Computed values

Calculations on the (001) surface of K$_2$TlVSe$_4$ (potassium thallium vanadium selenide) [I$\bar{4}$2m, no. 121] (7.6-Å-thick slab) with HSE06 yield an ionisation energy of 6.00 eV.
With HSE06, we obtain for Sc$_3$InAl$_2$N$_6$ (scandium indium aluminum nitride) [Cm, no. 8] a calculated largest eigenvalue gap in the neighborhood of the Fermi level of 2.467 eV and a calculated occupied-unoccupied gap of 2.467 eV.
Calculations on ordered Zr$_{0.5}$Hf$_{0.5}$O$_2$ [I4$_1$/a, no. 88] with HSE06 yield a calculated E$_g$ of 5.73 eV.
Calculations on MnPt$_2$O$_6$ (manganese platinum oxide) [P$\bar{3}$1m, no. 162] with rev-vdW-DF2 yield an elastic constant C$_{44}$ of 16.39 GPa, a highest spin magnetic moment among all atomic sites of 2.779 Bohr magnetons and a ν$_{VRH}$ of 0.233.
With r2SCAN+rVV10, we obtain for the CdHg$_2$O$_6$Se(001) surface [P$\bar{1}$, no. 2] (13.9-Å-thick slab) an ionisation energy of 7.59 eV.
Calculations on Ti3Ni3GeSi2 [P-62m] with MACE-MPA-0 (machine-learned potential) yield a formation enthalpy of -0.74 eV per atom.
With AM05, we obtain for the (010) surface of ScNiP [Pnma] (5.6 Å film) (remark: doubtful: it includes the strain energy of another functional's geometry) a γ$_{surf}$ of 2.26 J m⁻².
Calculations on a (001)-cut slab of Ta$_4$Mo intermetallic (roughly 8 Å in thickness, a {100} face of the cubic parent, outermost tantalum substituted with zirconium) with HSE06 yield a DOS within ~0.2 eV of E$_F$ of 0.775 states/eV per atom, a spin polarization ratio near the Fermi energy of 17.02 % and a highest spin magnetic moment among all atomic sites of 0.166 Bohr magnetons.
With HSE06, we obtain for the (010) surface of Cd$_2$HgTe$_3$ (cadmium mercury telluride) [Cmc2$_1$, no. 36] (11.9-Å-thick slab) a calculated smallest direct gap of 1.638 eV.
Calculations on the (11-20) surface of KScSe2 [R3m] (9.8 Å film) with PBEsol yield a γ$_{surf}$ of 0.55 J m⁻².
With r2SCAN, we obtain for Nb2Pt9Au [P4/mmm] a DOS within ~0.4 eV of E$_F$ of 0.455 states/eV per atom.
With PBEsol, we obtain for the AsBaPt$_2$Sb(100) surface [P2$_1$/m, no. 11] (9.4-Å-thick slab) a γ$_{surf}$ of 0.75 J m⁻².
With LDA, we obtain for Ba$_6$IrPtAu$_2$ intermetallic [R3, no. 146] (remark: doubtful: it includes the strain energy of another functional's geometry) a formation enthalpy of -0.43 eV per atom.
Calculations on a neutral B vacancy (V$_{\mathrm{B}}$) in TaFeB$_4$ (tantalum iron boride) [P6/mmm, no. 191] (24-atom supercell, referenced to the pure elements) with r2SCAN (remark: doubtful: it includes the strain energy of another functional's geometry) yield a formation energy of 0.37 eV.
With r2SCAN+D3(BJ), we obtain for Li substituting for Sn in Cd3SnSe4 [I-42m] (1 in 4) an energy of substitution of -2.45 eV.
With r2SCAN, we obtain for Ca3AgAu2PSb2 [Amm2] a formation enthalpy of -0.81 eV per atom.